{"compound": "ordered Cd0.6Mg0.4Se", "space_group": "R3m, rhombohedral", "method": "DFT (r2SCAN)", "volume [Å³/atom]": 28}
{"compound": "ordered Mg0.25Zn0.75O", "space_group": "P-43m, cubic", "system": "at 8 GPa", "method": "rigid-ion Morse (force field)", "volume [Å³/atom]": 11}
{"compound": "Br1 Cl2 Cs2 I1 Pb1", "space_group": "Imm2, orthorhombic", "method": "DFT-PBEsol", "volume [Å³/atom]": 43}
{"compound": "CaSn2Sb", "space_group": "P4/mmm", "system": "-4.5% biaxial strain in the (001) plane", "method": "MS-B86bl", "volume [Å³/atom]": 26}